## uncovered Ru(0001) surface, reaction ZnEt* → Zn* + Et* (further dissociation; following ZnEt2 → ZnEt* + Et*; the grafted Zn is bonded to three Ru of the surface), in-plane supercell area 1.01 nm²
rev-vdW-DF2//r²SCAN+rVV10 results
remark: not checked against measurements
energy of reaction: -0.06 eV
ΔE_r to the product at the lowest-energy site found: -0.24 eV

## α-cristobalite SiO2(101) with 4.9 single silanols per nm², band of the Si-O stretch of O bonded to Hf and Si (mixed with the Hf-O stretch of O bonded to Hf and Si; one mode per cell) at the reacting site before the step Hf-O-H* + HfCl4 → Hf-O-HfCl3* + HCl (earlier: HfCl4 binds at O-H and loses Cl as HCl, then H2O replaces the grafted group's Cl with OH, releasing HCl (three times)), 1.6 nm² cell
rev-vdW-DF2 results
average length of the stretching bonds: 1.621 Å

## AlH3(N(CH3)3) adsorbed on Al/Ni-terminated NiAl(110) precovered with 3.2 CH2CHCH2 per nm², slab cell with a surface area of 0.94 nm²
r²SCAN+rVV10//rev-vdW-DF2 results
remark: the same calculation in rev-vdW-DF2 missed its lab check on clean surfaces
adsorbate binding energy (negative = attractive): -1.86 eV
ΔΔE_ads vs. clean surface (positive = weaker binding): 0.48 eV

## gas-phase dissociative electron attachment e⁻ + AlEt2Cl → AlEt2⁻ + Cl
B2GP-PLYP-D3(BJ)//ωB97X-D3(BJ) results
remark: not checked against measurements
thermochemical onset at 0 K: 4.32 eV

## amorphous Al2O3 with 7.2 OH/nm², H2 adsorbed on a full inhibitor layer of ethanethiol (bound by EtSH + OH* → C2H5S* + H2O; 4.5 per nm²), in-plane cell area 1.11 nm²
transition-state theory on HSE06-D3(BJ)//r²SCAN+rVV10 results
remark: r2SCAN+rVV10 missed its lab check on layers' densities and losses; one patch of a glass that a learned potential made; the slab has a lower form
common logarithm of k_des in s⁻¹ for the molecularly adsorbed species leaving intact at 250 °C: 13.0
common logarithm of k_des in s⁻¹ for the molecularly adsorbed species leaving intact at 350 °C: 13.0
common logarithm of k_des in s⁻¹ for the molecularly adsorbed species leaving intact at 450 °C: 12.9

## an isolated pair of neutral Ba and Pt atoms, lowest electronic state found, relative to the separate atoms
scalar-relativistic CCSD(T) results
remark: not checked against measurements
interatomic potential energy U(r) at r = 1.1 Å: 214.7 eV

## amorphous TiO2 with 4.1 OH per nm², reaction [C6H6N]* + TiCl4 → Cl* + [C6H6N]TiCl3 at a full inhibitor layer of aniline (bound by aniline + OH* → C6H6N* + H2O; 2.7 per nm²), less one molecule per cell,, 1.46 nm² cell, gas at 10 Pa
transition-state theory on rev-vdW-DF2//r²SCAN+rVV10 results
remark: not checked against measurements; from a constrained structure, not a true saddle; in the adsorbed product the ligand only bridges to the surface; one patch of a glass that a learned potential made; the products lie above the transition state; with estimated vibrations
log10(net TOF / s⁻¹) at 150 °C, without competing reactions: -1.1
log10(net TOF / s⁻¹) at 250 °C, without competing reactions: 2.1
log10(net TOF / s⁻¹) at 350 °C, without competing reactions: 3.7

## supported In_6 cluster on a single layer of MoS2, before reaction with the surface
r²SCAN+rVV10 results
remark: this method missed its lab check; a larger cell may hold a lower, longer shape
energy of the heaped or upright form less the flat-lying form: 0.12 eV